Simulation summary

DFT-PBEsol run on CaH12O6Br2 [P321], uniaxial strain ε = +0.5% along [0001] finished: theoretical band gap = 4.17 eV
vdW-DF run on YInGa2O6 [P-3m1] finished: theoretical band gap = 1.48 eV